DFT results

[r²SCAN molecular dynamics] GaAs(110) slab whose top Ga atoms each carry one OH and whose top As atoms each carry one H, recoil ejection of AsH from the surface, one run with AsH recoiling as a unit at an initial 8.669 eV along the outward normal, bound to the surface by 3 As–Ga bonds, its As starting 2.08 Å below the uppermost atom, 1.35 nm² supercell at 0 K: Ek of AsH normal to the surface (t = 11.8 fs) = 7.90 eV, Ek of AsH normal to the surface (t = 23.8 fs) = 6.38 eV, Ek of AsH normal to the surface (t = 35.8 fs) = 4.86 eV, Ek of AsH normal to the surface (t = 51.66 fs) = 3.54 eV, Ek of AsH normal to the surface (t = 69.79 fs) = 2.26 eV, Ek of AsH normal to the surface (t = 93.94 fs) = 1.47 eV